Computed values

- ZrVI6 [P-31m]: r2SCAN+D3(BJ) (remark: not the ground state) unit cell dimension a 7.213 Å, c 6.745 Å, theoretical density 4.937 g/cm³, mean NN distance 2.835 Å, shortest Zr–X distance (X in the first shell) 2.863 Å, longest Zr bond length in the first coordination shell 2.863 Å